HSE06 gives Zr<sub>3</sub>Hf<sub>3</sub>CN<sub>3</sub> (P1, triclinic) an average DOS within approximately ±0.4 eV of the Fermi level of 0.402 states/eV per atom.